1. thallium neodymium promethium sulfide Tl3NdPm2S6 [C2/m]: r2SCAN+rVV10 average Bader volume per Tl atom 30.3 Å^3, average Bader volume per Nd atom 19.1 Å^3, average Bader volume per Pm atom 18.5 Å^3, average Bader volume per S atom 30.2 Å^3
2. C24H20FeN10O2 [P-1]: r2SCAN+rVV10 average Bader volume per Fe atom 9.1 Å^3, average Bader volume per C atom 9.9 Å^3, average Bader volume per O atom 17.0 Å^3, average Bader volume per N atom 17.1 Å^3, average Bader volume per H atom 5.4 Å^3
3. Li3Ta12O31 [Pm]: DFT (r2SCAN) average Bader volume per Li atom 3.5 Å^3, average Bader volume per Ta atom 9.9 Å^3, average Bader volume per O atom 14.7 Å^3
4. NiV5(PO4)6 [P1]: r2SCAN+U average Bader volume per Ni atom 8.7 Å^3, average Bader volume per V atom 8.3 Å^3, average Bader volume per P atom 2.8 Å^3, average Bader volume per O atom 14.8 Å^3
5. La3PS6 [Cmc21]: r2SCAN+rVV10 average Bader volume per La atom 21.6 Å^3, average Bader volume per P atom 19.5 Å^3, average Bader volume per S atom 30.8 Å^3
6. yttrium iridium aluminum germanide Y2IrAl4Ge2 [I4/mmm]: DFT (r2SCAN) average Bader volume per Y atom 16.6 Å^3, average Bader volume per Ir atom 41.5 Å^3, average Bader volume per Al atom 8.3 Å^3, average Bader volume per Ge atom 32.4 Å^3
7. cerium iron bromide CeFeBr6 [P-31m]: r2SCAN+U+rVV10 average Bader volume per Ce atom 18.6 Å^3, average Bader volume per Fe atom 11.5 Å^3, average Bader volume per Br atom 37.0 Å^3
8. SrCu4Ge2 [Cmmm]: DFT (r2SCAN) average Bader volume per Sr atom 18.0 Å^3, average Bader volume per Cu atom 14.2 Å^3, average Bader volume per Ge atom 20.8 Å^3
9. Mo2Ni6P3 [Pmmn]: DFT (r2SCAN) average Bader volume per Mo atom 13.2 Å^3, average Bader volume per Ni atom 10.3 Å^3, average Bader volume per P atom 12.8 Å^3
10. lithium scandium titanium telluride Li3Sc3TiTe8 [R-3m]: r2SCAN+rVV10 average Bader volume per Li atom 4.0 Å^3, average Bader volume per Sc atom 11.7 Å^3, average Bader volume per Ti atom 11.4 Å^3, average Bader volume per Te atom 42.8 Å^3
11. yttrium cobalt silicide Y2Co3Si5 [Ibam]: DFT (r2SCAN) average Bader volume per Y atom 13.9 Å^3, average Bader volume per Co atom 14.3 Å^3, average Bader volume per Si atom 15.2 Å^3
12. actinium cadmium zirconium oxide Ac2CdZrO6 [P21/c]: DFT (r2SCAN) average Bader volume per Cd atom 13.9 Å^3, average Bader volume per Ac atom 21.4 Å^3, average Bader volume per Zr atom 9.9 Å^3, average Bader volume per O atom 14.1 Å^3
13. gadolinium lutetium oxide GdLu7O12 [I212121]: DFT (r2SCAN) average Bader volume per Gd atom 14.9 Å^3, average Bader volume per Lu atom 12.3 Å^3, average Bader volume per O atom 15.1 Å^3
14. Ti3Si [Pmmn]: DFT (r2SCAN) average Bader volume per Ti atom 12.9 Å^3, average Bader volume per Si atom 22.9 Å^3
15. RbPaO3 [Pm-3m]: DFT (r2SCAN) average Bader volume per Rb atom 22.7 Å^3, average Bader volume per Pa atom 15.7 Å^3, average Bader volume per O atom 15.2 Å^3
16. BaSbSe2F [P4/nmm]: r2SCAN+rVV10 average Bader volume per Ba atom 23.9 Å^3, average Bader volume per Sb atom 24.6 Å^3, average Bader volume per Se atom 33.2 Å^3, average Bader volume per F atom 14.3 Å^3
17. tungsten aluminum germanide W2Al3Ge [P1]: DFT (r2SCAN) average Bader volume per W atom 25.2 Å^3, average Bader volume per Al atom 7.4 Å^3, average Bader volume per Ge atom 17.5 Å^3
18. NbCo5 [F-43m]: DFT (r2SCAN) average Bader volume per Nb atom 13.3 Å^3, average Bader volume per Co atom 11.7 Å^3
19. nickel palladium oxide NiPdO3 [R-3]: r2SCAN+U average Bader volume per Ni atom 8.8 Å^3, average Bader volume per Pd atom 10.9 Å^3, average Bader volume per O atom 10.6 Å^3
20. KCu4MgV3O13 [P21/m]: r2SCAN+U average Bader volume per K atom 18.3 Å^3, average Bader volume per Cu atom 9.7 Å^3, average Bader volume per Mg atom 4.8 Å^3, average Bader volume per V atom 7.4 Å^3, average Bader volume per O atom 13.9 Å^3
21. lanthanum tin nitride La7Sn3N2 [Cmmm]: DFT (r2SCAN) average Bader volume per La atom 24.5 Å^3, average Bader volume per Sn atom 43.4 Å^3, average Bader volume per N atom 14.7 Å^3
22. LaRhGeSi [P21/m]: DFT (r2SCAN) average Bader volume per La atom 21.9 Å^3, average Bader volume per Rh atom 20.3 Å^3, average Bader volume per Ge atom 23.4 Å^3, average Bader volume per Si atom 13.5 Å^3
23. Mg6RhBi2 [P-62m]: DFT (r2SCAN) average Bader volume per Mg atom 7.9 Å^3, average Bader volume per Rh atom 52.6 Å^3, average Bader volume per Bi atom 52.6 Å^3
24. Nd2OSeF2 [P63/m]: DFT (r2SCAN) average Bader volume per Nd atom 16.9 Å^3, average Bader volume per O atom 12.9 Å^3, average Bader volume per Se atom 31.8 Å^3, average Bader volume per F atom 13.3 Å^3